Formula  Space group  Case  Method  Remark  CQ(⁶⁹Ga) [MHz]  ηQ  ∫(ρ↑ − ρ↓) dV over the atom's Voronoi cell [electrons]  Integrated s spin density inside the atomic PAW sphere [electrons]  Local p-channel spin population (PAW-sphere projection) [electrons]  d-orbital spin population in the atom's PAW sphere [electrons]
wurtzite GaN  P63mc  Fe on Ga's site next to P on N's site, charge +1, spin 2, about C3v symmetry, nucleus: Ga with 4 N at 1.94 to 1.96 Å, 3.24 Å from the atom with the most spin, mean of 6 alike  HSE  may be spin-contaminated  -6.03  0.82  0.010  0.002  0.006  0.004